Simulation summary

At the harmonic transition-state theory on r2SCAN+rVV10//rev-vdW-DF2 level, the reaction Rh(CH2CHCH2)(CO)2* → Rh(CH2CHCH)(CO)2* + H* on Rh(211) precovered with 7.5 CO per nm² (1.07 nm² cell) (remark: the same calculation in rev-vdW-DF2 missed its lab check on clean surfaces' barriers; the layer rearranges into a higher form than its reference, and a lower one may exist; the barrier may be too high, as the path starts above the reactants' lowest state; the slab's lower magnetic state isn't used; may be too fast, as any rise to the separated fragments isn't counted) shows a log10 of the forward rate constant in s⁻¹ at 200 °C of 4.6, a log10 of the forward rate constant in s⁻¹ at 300 °C of 6.0 and a log10 of the forward rate constant in s⁻¹ at 400 °C of 7.0.

According to harmonic transition-state theory on RPBE//rev-vdW-DF2, the elementary step H<sub>2</sub>O* → OH* + H* on N(CH<sub>3</sub>)<sub>2</sub>-covered Mo(321) with 3.6 preadsorbed N(CH<sub>3</sub>)<sub>2</sub> per nm² (cell cross-section 1.11 nm^2) has a log10 of the forward rate constant in s⁻¹ at 200 °C of 9.7, a log10 of the forward rate constant in s⁻¹ at 300 °C of 10.2, a log10 of the forward rate constant in s⁻¹ at 400 °C of 10.6 and a log10 of the site-normalized backward rate constant in s⁻¹ at unit coverages, 300 °C of -4.2.